DFT results

Q: What does harmonic transition-state theory on optB88-vdW//rev-vdW-DF2 give for the decomposition of adsorbed Ni(PF₃)₄ to adsorbed Ni(PF₃)₃ and PF₃ over Ni/Si-terminated NiSi(111) with 13.0 preadsorbed silicon atoms per square nanometer (1.54 nm² surface supercell) (remark: the same calculation in rev-vdW-DF2 missed its lab check on clean surfaces' barriers; the surface itself rearranges; the search may have missed a lower arrangement of the layer)?
A: The base-10 logarithm of the reactive sticking coefficient at 300 °C is -3.7.

Q: What does harmonic transition-state theory on optB88-vdW//rev-vdW-DF2 give for W(CH₃)₆(ads) → W(CH₂)(CH₃)₅(ads) + H(ads) on tetragonal WSi₂(112) (Si termination, H precoverage 7.2 nm⁻²) (1.24 nm² surface supercell) (remark: the same calculation in rev-vdW-DF2 missed its lab check on clean surfaces' barriers; any barrier to entering the layer is left out; only an estimate, as no saddle converged; may be too fast, as any rise to the separated fragments isn't counted)?
A: The log10 of the probability of reaction per impinging gas molecule at 300 °C, provided the layer does not block it is -5.6.